Simulation summary

## Cs3BaSbTe (P3m1)
r²SCAN+rVV10 results
formation energy: -1.1 eV per atom